Computed values

HSE06 predicts that a lithium atom occupying a cadmium lattice site (Li_Cd) in ordered Hg0.25Cd0.75S (P-43m) has a trap level Et − Ev (+1/-1) of 0.50 eV and a trap depth Ec − Et (+1/-1) of 1.16 eV.
r2SCAN with HSE06 band edges predicts that a lithium atom occupying a beryllium lattice site (Li_Be) in Be2SnGeAs4 (I-4) (Wyckoff site 2c, atomic coordinates 0, 0.5, 0.25) has an acceptor ionization energy (0/-1) of 0.03 eV and a trap depth Ec − Et (0/-1) of 1.28 eV.
HSE06 gives a missing beryllium atom complexed with a hydrogen interstitial defect (v_Be–H_i) in wurtzite BeO (P63mc) a net spin magnetic moment ms at defect charge +1 of 2 Bohr magnetons, a net spin magnetic moment ms at defect charge 0 of 1 Bohr magnetons, a net spin magnetic moment ms at defect charge -1 of 0 Bohr magnetons and a net spin magnetic moment ms at defect charge -3 of 0 Bohr magnetons.
r2SCAN predicts that a (10-10)-oriented surface of PtZn2Ga (P63/mmc) (half a plane of Ga termination above PtZn2) has a γ_surf of 1.16 J m⁻².
r2SCAN predicts that a (0001)-oriented surface of Ca2Ir3O8 (R-3m) (Ca termination above 3 O) has a γ_surf of 0.88 J m⁻².
r2SCAN with HSE06 band edges gives a gallium-on-silver antisite defect (Ga_Ag) in Ag2GaAlS4 (I-4) (2a site at x = 0, y = 0, z = 0, growth conditions giving the lowest defect formation energy) (remark: further charges may be stable) a defect formation energy at the valence band maximum (q = +2) of -1.36 eV, a defect formation energy at the valence band maximum (q = +1) of 0.06 eV and a defect formation energy at the valence band maximum (q = 0) of 1.57 eV.
r2SCAN gives an isolated Sr solute atom in eta2-CuAl (remark: it replaces Al) an enthalpy of solution at saturation of 3.41 eV and a solute-induced volume change of 20.5 Å³ per solute atom.
HSE06 gives Sb on Sn's site in Hf3SnO8 (P2) a trap level Et − Ev (+1/-1) of 3.88 eV and a trap depth Ec − Et (+1/-1) of 1.63 eV.
r2SCAN+rVV10 gives a (10-10)-oriented surface of Ca5Sb3 (P63/mcm) (Ca termination above Ca and Sb and, on the other side, CaSb termination above Ca) an average surface energy of 0.79 J m⁻² and a mean tensile surface stress averaged over in-plane directions of 0.7 N/m.
r2SCAN predicts that a (100)-oriented surface of cubic Laves phase TmIr2 (2 Ir termination above Tm) has a work function of 4.73 eV.
HSE06 gives a silicon-on-hafnium antisite defect complexed with a missing hafnium atom (Si_Hf–v_Hf) in zircon-type HfSiO4 a binding energy Eb (neutral defects, > 0 is attractive) of 2.00 eV.
r2SCAN gives a calcium atom occupying a gallium lattice site complexed with a nitrogen atom occupying an oxygen lattice site (Ca_Ga–N_O) in beta-Ga2O3 (remark: Ca_Ga–N_O(+1) has rearranged away from the named sites; the host may rearrange around Ca_Ga–N_O(+1)) a trap level Et − Ev (+3/+1) of 0.23 eV and a trap level Et − Ev (+1/-1) of 1.26 eV.
HSE06 gives a (100)-oriented surface of ordered Sn0.5Ge0.5Te (Pnma) (half a plane of Te termination above Ge, Sn, half a plane of Te, 2 Te, Sn, Ge, Ge, Sn, 2 Te and 2 Te, from the bulk band edges) an ionisation energy of 4.90 eV.
r2SCAN with HSE06 band edges predicts that a carbon atom occupying a nitrogen lattice site (C_N) in rock-salt YN (Fm-3m) has an acceptor ionization energy (0/-1) of 0.75 eV and a trap depth Ec − Et (0/-1) of 0.34 eV.
HSE06 gives Si on Se's site in SnSiSe3 (P21/c) (site 4e at 0.51 0.72 0.81) (remark: further charges may be stable) a trap level Et − Ev (+2/+1) of 0.04 eV, a trap depth Ec − Et (+2/+1) of 2.17 eV, a trap level Et − Ev (+1/0) of 0.28 eV, a donor ionization energy (+1/0) of 1.93 eV, a trap level Et − Ev (0/-2) of 1.13 eV and a trap depth Ec − Et (0/-2) of 1.08 eV.
r2SCAN gives a tantalum atom occupying a tin lattice site complexed with a zinc atom occupying a tin lattice site (Ta_Sn–Zn_Sn) in rutile SnO2 a trap level Et − Ev (+1/0) of -0.42 eV and an acceptor ionization energy (0/-1) of 0.16 eV.
HSE06 gives La2OI3 (C2/m) a theoretical band gap energy Eg of the free-standing monolayer of 1.29 eV.
HSE06 predicts that Li on Mg's site in MgAl2O4 spinel (Fd-3m) (remark: further charges may be stable) has a zero-phonon line for electron capture in charge state 0 of 6.19 eV, a structural relaxation energy after a defect of charge 0 captures an electron of 1.49 eV, a mean phonon energy ħω for electron capture at q = 0 of 79 meV, a lower-bound Huang-Rhys factor for capture of an electron by the defect with charge 0 of 19.0, a classical nonradiative multiphonon (NMP) barrier for electron capture in charge state 0 of 3.71 eV and a peak emission energy Eem for electron capture at charge 0 (if radiative) of 4.70 eV.
r2SCAN predicts that a (100)-oriented surface of zinc-blende ZnO (half a plane of Zn termination above O) has a displacement of surface zinc atoms away from the middle of the slab of -0.65 angstrom.
r2SCAN gives a (11-20)-oriented surface of EuCo2Al9 (P6/mmm) (half a plane of Al termination above 2 Al and EuCo2Al3) a work function of 4.06 eV.
r2SCAN with HSE06 band edges gives C on As's site in MgCdSi2As4 (I-4) an acceptor ionization energy (0/-1) of 0.03 eV and a trap depth Ec − Et (0/-1) of 1.85 eV.
r2SCAN gives a (10-10)-oriented surface of La3CoGaS7 (P63) (half a plane of Co termination above S, S, LaS, LaS, GaS, La, S, S, S, S, La, GaS, LaS, LaS, S, S and 2 Co) a γ_surf of 0.68 J m⁻².
HSE06 predicts that interstitial Sr in Sr3W2O9 (C2/c) (remark: further charges may be stable) has a trap level Et − Ev (+2/0) of 3.68 eV and a trap depth Ec − Et (+2/0) of 0.62 eV.
HSE06 gives S vacancy in Mg3HgS4 (P-43m) (remark: further charges may be stable) a trap level Et − Ev (+2/0) of 1.63 eV and a trap depth Ec − Et (+2/0) of 1.35 eV.